Simulation summary

symmetrically dimerized bare diamond(100)(2×1) surface, B atom (in BCl2; bonded to 2 Cl, and to C of the surface) of reacted BCl3 (split into BCl2 (on C) and Cl (on C)), surface coverage 0.99 nm⁻² / HSE06 ΔSCF on r2SCAN+rVV10 geometries (remark: its lab check passed, but had no case like this; other products may be lower; less sure, as electrons probably drifted into a level that the hole pulls down) / BE(B 1s) relative to E_vac of the surface prior to adsorption (single-line experimental calibration): 197.53 eV
α-cristobalite SiO2(101) with 4.9 single silanols per nm², band of the Hf-O stretch of O bonded to Hf (one mode per cell) at the reacting site after the step O-HfCl3* + O → O-HfOCl2* + Cl (earlier: HfCl4 binds at O-H and loses Cl as HCl), 1.6 nm² cell / r2SCAN+rVV10 (remark: not checked against measurements; the product may have lower forms) / IR intensity per cell from the dynamic dipole normal to the surface: 7.4 km/mol
isolated Mo adatom on Co(0001) whose top layer contains Bi at a fraction of 1/4 / RPBE (remark: not checked against measurements; the adatom is metastable, as it's lower once it enters or rearranges the surface; a lower route may have been missed; the added element's arrangement is assumed) / exchange-mechanism migration barrier of the adatom at the surface: 0.615 eV
atomistic model 2 of SiO₂ on the (111) surface of silicon, O atom (bonded to 2 Si at 1.60 to 1.62 Å with an angle of 159°; 3.9 Å from the defect's centre; 1.9 Å into the amorphous SiO2 from the interface) at a Si dangling bond (backed by three Si, a centre of the Pb family) (charge -1; 0.6 Å into the Si from the interface) in a stack / r2SCAN ΔSCF on HSE06 geometries (remark: atoms' shifts narrowly missed their lab check; one small model of the interface) / O 1s chemical shift relative to the same atom in the absence of the defect: -0.48 eV
CdTe (F-43m) with N on 3.12% of the Te sites (4.5×10²⁰ cm⁻³), periodic array of neutral dopants, at the undoped r2SCAN+rVV10 lattice, no spin-orbit coupling / LAK on r2SCAN geometries (remark: not checked against measurements) / band velocity at the Fermi surface normalized to the undoped band's (corrected for the dopant array's band folding): 0.94 / fraction of spectral weight remaining in the unfolded band at the Fermi surface (FS): 92 % / N band character at E_F: 1.9 % / percentage contribution of the replaced atom to the undoped band at the Fermi level: 2.6 %
gas-phase dissociative ionization e⁻ + Y(NH2)(NMe2)2 → Y(NMe2)2 + NH2⁺ + 2 e⁻ / B2GP-PLYP-D3(BJ)//ωB97X-D3(BJ) (remark: not checked against measurements) / minimum energy thermochemically required for the reaction at 0 K: 15.19 eV
bare rhodium (111) substrate, band of the in-plane vibration of H bonded to three Rh (the lower in wavenumber of 2 such; one mode per cell) at the reacting site before the step Cl* + H* → HCl (earlier: HCl dissociates at a bond to H), in-plane cell area of 1.0 nm² / r2SCAN+rVV10 (remark: such values missed their lab check in r2SCAN+rVV10) / harmonic vibrational frequency: 747 1/cm / ν̃_harm with H replaced by ²H: 528 1/cm
monoclinic gallium(III) oxide, S-Li pair (S_{O}–Li_{Ga}), charge state +2, Ga site with 6 O neighbours at 1.94–2.07 Å and O site with 4 Ga neighbours at 1.87–2.07 Å / DFT (r2SCAN) / mean Bader charge on 2 O atoms at 2.1 Å from the defect centre: -1.27 e / mean Bader charge on 2 O atoms at 2.2 Å from the defect centre: -1.31 e / O Bader charge (one atom, 2.6 Å from the defect center): -1.31 e / Ga Bader charge (one atom, 2.8 Å from the defect center): 1.95 e / Ga Bader charge (one atom, 2.9 Å from the defect center): 1.95 e / O Bader charge (one atom, 3.0 Å from the defect center): -1.28 e
polar orthorhombic hafnia in Pca2₁, interstitial Mn / hybrid DFT (HSE06) (remark: a lower state may be missing; less sure for a partly filled d or f shell; the host's gap may be too narrow; this method missed its lab check) / (4+/3+) thermodynamic transition level above the valence band edge: 1.66 eV / (4+/3+) thermodynamic transition level below the conduction band edge: 4.43 eV / (3+/2+) thermodynamic transition level above the valence band edge: 2.44 eV / (3+/2+) thermodynamic transition level below the conduction band edge: 3.66 eV / (2+/1+) thermodynamic transition level above the valence band edge: 3.77 eV / (2+/1+) thermodynamic transition level below the conduction band edge: 2.32 eV
periclase (magnesia), Ti-Na pair (Ti_{Mg}–Na_{Mg}), charge 0, spin 1/2, about Cs symmetry, nucleus: Ti with 6 O at 1.98 to 2.12 Å, part of the defect and with the most spin / r2SCAN on HSE06 geometries (remark: transition-metal guests' couplings missed their lab check; the orbital term is left out, and may be large; in a test radical the isotropic part was over 25% off the all-electron value) / dipolar hyperfine constant T for ⁴⁷Ti (A∥ = a_iso + 2T): 16.3 MHz
gaseous SiMe2(iBu), name: isobutyldimethylsilicon / G0W0@ωB97X-D3(BJ)//ωB97X-D3(BJ) (remark: not checked against measurements) / electron binding energy of occupied level 7, numbered downward from the highest with degenerate levels taken together: 13.3 eV / electron binding energy of occupied level 8, numbered downward from the highest with degenerate levels taken together: 13.8 eV / electron binding energy of occupied level 9, numbered downward from the highest with degenerate levels taken together: 14.0 eV / electron binding energy of occupied level 10, numbered downward from the highest with degenerate levels taken together: 14.4 eV / electron binding energy of occupied level 11, numbered downward from the highest with degenerate levels taken together: 14.6 eV / electron binding energy of occupied level 12, numbered downward from the highest with degenerate levels taken together: 15.0 eV
clean (101) surface of anatase TiO₂, reaction Ti* + Hdmae(g) → Ti(dmae)* + H* (on O) (dmae = 2-dimethylaminoethoxide) at a top Ti atom (originally bonded to 5 O), surface area of 1.55 nm² per cell / rev-vdW-DF2//r2SCAN+rVV10 (remark: not checked against measurements) / reaction energy of the ligand's uptake: -1.74 eV
bixbyite indium(III) oxide in Ia3̄, H-Zn pair (Hᵢ–Zn_{In}), ground-state structure at each charge state q / DD-r2SCAN (remark: not checked against measurements) / relaxation volume in charge state 0: -1.6 Å3 / min. slope of formation energy vs. (001) biaxial tensile strain across orientational variants of the defect, charge 0: -13 meV/% / max. slope of formation energy vs. (001) biaxial tensile strain across orientational variants of the defect, charge 0: 75 meV/% / strain sensitivity of the defect formation energy under [110] uniaxial tensile stress, signed minimum over orientations (q = 0): -15 meV/% / maximum ∂E_form/∂ε over orientations, uniaxial tension along [110] with lateral relaxation, charge state 0: 39 meV/%
Si-substituted BAs (F-43m, As-site dopant fraction 3.12%, dopant concentration 1.1×10²¹ cm⁻³), regularly spaced neutral dopants, constrained to the pristine r2SCAN cell, no SO coupling / TASK on r2SCAN geometries (remark: not checked against measurements) / energy difference between the valence band edge and the Fermi level (E_v − E_F): 0.427 eV / depth of the Fermi level below the CBM: 1.945 eV
a-In–Ga–Zn–O with cation ratio In:Ga:Zn = 2:3:1, O atom (bonded to 2 In and 1 Zn at 1.96 to 2.08 Å), melt-quench model no. 7, without defects / r2SCAN with semicore states (remark: such values missed their lab check; a learned potential made the glass) / NQCC C_Q for ¹⁷O: 4.79 MHz
wurtzite gallium(III) nitride in P6₃mc, Li-Al pair (Li_{Ga}–Al_{Ga}), charge -1, spin 1/2, about C1 symmetry, nucleus: Ga with 4 N at 1.93 to 1.97 Å, 1.94 Å from the atom with the most spin / r2SCAN on HSE06 geometries / C_Q(⁶⁹Ga): 15.0 MHz / Voronoi spin population of the atom: -0.007 electrons
zinc-blende Si₀.₅Ge₀.₅ in F4̄3m, substitutional Zn on the Si site, alloy with ordered site occupancy, spin-only moment 2 μ_B at charge state 0, 1 μ_B at charge state -1 / DFT (r2SCAN) (remark: the spin is unsure; depends on the cell's size; such values missed their lab check) / relaxation energy in charge state 0, from the equilibrium geometry of charge state -1: 0.02 eV / Huang-Rhys parameter for charge state 0, from the relaxed geometry of charge state -1: 1.1 / effective mode energy in charge state 0, one-dimensional 0/-1 configuration coordinate: 19 meV / effective mode energy in charge state -1, one-dimensional 0/-1 configuration coordinate: 20 meV / luminescence band width at 0 K for capture of a hole by the defect with charge -1: 0.04 eV
BH(ads) on Ir(100) / rev-vdW-DF2 / shortest adsorbate-to-substrate B–Ir bond distance: 2.22 angstrom / intramolecular B–H bond length of the adsorbed species: 1.21 angstrom
first TS of the aqueous InCl₂(H₂O)-NHIn(OH)₂(H₂O) + H₃PO₄ reaction (In-N bond breaking, cluster model of InN), 3 further explicit waters, etchant at 1 mol/L, a path on which the metal first binds the new group; at this point: In-O forms / B3LYP-D4/C-PCM / In–N(leaving group) distance: 2.160 angstrom / absolute value of the imaginary frequency: 65 1/cm / r(In–O, forming): 3.324 angstrom / ∠(incoming group···central atom–leaving group): 71 deg
bare Ru(0001) slab, N atom (bonded to 2 C and Zr) of intact adsorbed ZrCp(NMe2)3, surface coverage 0.99 nm⁻² / r2SCAN ΔSCF on r2SCAN+rVV10 geometries (remark: not checked against measurements; partly dissociated, with a bond stretched by over 18%) / initial-state part of the N 1s shift (relative to N bonded to 2 C and Zr in gaseous ZrCp(NMe2)3, a mean over 3 such atoms, after adding the adsorbate-free surface's work function): 1.85 eV
NH₂/NH-terminated β-Si₃N₄(0001) (6.0 NH₂/nm², 6.0 NH/nm²), etch step (*N)2(*NH)Ge(NH2) + HF(g) + H2O(g) → (*N)2(*NH)GeF + H2O(g) + NH3(g) (HF replacing NH2, with H2O as the proton's relay; Ge in place of the reacting Si atom), simulation cell of 1.50 nm² / RPBE//r2SCAN+rVV10 (remark: not checked against measurements) / energy change on co-adsorbing the two unreacted molecules (negative means bound): -0.72 eV
a-In–Ga–Zn–O with cation ratio In:Ga:Zn = 1:3:2, O atom (bonded to 1 In, 1 Ga and 2 Zn; 3.07 Å from the defect) at an O vacancy (charge +2; the missing O was bonded to 1 In, 1 Ga and 2 Zn; nearest metals Ga at 2.0 Å, Zn at 2.1 Å, Zn at 2.5 Å, In at 2.7 Å and Ga at 3.5 Å) / LAK on r2SCAN geometries (remark: such values missed their lab check; a learned potential made the glass; includes a lasting rearrangement of the glass) / NQCC C_Q for ¹⁷O: 2.04 MHz
α-quartz germania, Y-Y pair (Y_{Ge}–Y_{Ge}), charge -1, spin 1/2, about C1 symmetry, nucleus: O with 2 Ge at 1.74 to 1.75 Å, 2.65 Å from the atom with the most spin / r2SCAN on HSE06 geometries (remark: this charge is never the stable one) / ¹⁷O quadrupolar coupling constant C_Q: -7.39 MHz / Voronoi spin population of the atom: 0.039 electrons
zircon (ZrSiO₄), H-vacancy pair (Hᵢ–V_{O}), charge 0, spin 1/2, about Cs symmetry, nucleus: O with 1 Si at 1.63 Å and 2 Zr at 2.18 to 2.20 Å, 2.18 Å from the atom with the most spin / PBEsol on HSE06 geometries (remark: this charge is never the stable one; the sign means little, as η is near 1) / ¹⁷O quadrupolar coupling constant C_Q: 2.63 MHz
reaction Mo(N(CH3)2)4* → Mo(CH3NCH2)(N(CH3)2)3* + H* on Si-terminated tetragonal MoSi2(112) precovered with 4.8 I per nm², in-plane cell area 1.65 nm² / harmonic transition-state theory on r2SCAN+rVV10//rev-vdW-DF2 (remark: the same calculation in rev-vdW-DF2 missed its lab check on clean surfaces' barriers; the layer rearranges into a higher form than its reference, and a lower one may exist; any barrier to entering the layer is left out; may be too fast, as any rise to the separated fragments isn't counted) / log10 of the unblocked reaction probability per gas-surface encounter at 300 °C (no blocking by the layer): -1.2
gas-phase protolysis Ru(CH3)Cp(CO)2 + HBr → RuCpBr(CO)2 + CH4 / ωB97X-D3(BJ) / ΔS_TS (298 K, 1 bar, singlet, step 2 of 2, vs. separated reactants): -125.7 J/(mol K) / ZPE contribution to ΔH‡ referenced to infinitely separated reactants (singlet channel, step 2 of 2): 9.4 kJ/mol
anatase-phase TiO₂ (space group I41/amd) with 3.12% of the Ti atoms replaced by Ge (9.1×10²⁰ cm⁻³), regularly spaced neutral dopants, constrained to the pristine r2SCAN cell, no SO coupling / TASK on r2SCAN geometries (remark: not checked against measurements) / conduction band velocity normalized to the undoped band's at the level one electron per dopant would reach (corrected for the dopant array's band folding): 0.97 / spectral weight of the unfolded conduction band at the level corresponding to one electron per dopant: 92 % / germanium admixture in the conduction band at the level reached if each dopant gave one electron: 0.0 % / replaced-atom character of the undoped conduction band at the energy corresponding to a filling of one electron per dopant: 3.0 %
H₃O⁺-mediated Si–C bond hydrolysis in Si(OH)₃–CH₃ (low-k SiCOH cluster model) in aqueous solution, dissociative reaction path, 1 M etchant, 2 added explicit waters / PBE0-D3(BJ)/SMD//B3LYP-D4 (remark: this method missed its lab check; probably too high, as the hydronium must stay beside the bond) / ΔG‡ at 25 °C (maximum rise in G from the reactants or any prior minimum): 156.8 kJ/mol / lg(k/s⁻¹) per bond from Eyring theory at 25 °C and c(etchant) = 1 mol/L: -14.7
amorphous InZnO_x (In/Zn = 1/5), O atom (bonded to 2 In and 2 Zn; 2.90 Å from the defect) at an O vacancy holding one H (charge -1; as H on metal; the missing O was bonded to 4 Zn; nearest metals Zn at 1.9 Å, Zn at 1.9 Å, Zn at 2.0 Å, Zn at 2.5 Å and In at 3.0 Å) / LAK on r2SCAN geometries (remark: such values missed their lab check; a learned potential made the glass; it may ionize in a larger cell; metals trap two of the electrons, and in HSE06 such forms are almost never as stable as charge +1; the sign means little, as η is near 1) / NQCC C_Q for ¹⁷O: 2.18 MHz
the aqueous conversion of [Nb(O2)3(H2O)2]⁻ (roughly dodecahedral, singlet, ligand bound by 6 O) to [Nb(O2)3(H2O)]⁻ (capped octahedral, singlet, ligand bound by 6 O), balanced by liquid water; ligand, in any protonation state: peroxide / r2SCAN-D4/SMD//B3LYP-D4 with no outer waters (remark: not checked against measurements) / ΔG° at 25 °C: -7.3 kJ/mol
alpha-aluminum oxide in R3̄c, N-Hf pair (N_{O}–Hf_{Al}), charge +1, spin 1/2, about C1 symmetry, nucleus: Hf with 5 O at 1.97 to 2.14 Å and 1 N at 2.16 Å, part of the defect, 2.16 Å from the atom with the most spin / hybrid DFT (HSE06) (remark: the isotropic part lacks core polarization) / isotropic component of the ¹⁷⁷Hf hyperfine tensor: 44.0 MHz / ¹⁷⁷Hf anisotropic hyperfine parameter b (A∥ = a + 2b): 9.84 MHz
interstitial Y in amorphous SiOCN containing 11% H, q = +2, average of the lowest-energy sites of the cells / DFT (r2SCAN) (remark: this method missed its lab check; the glass is a bond-switching model) / shortest interatomic distance from Y: 2.29 angstrom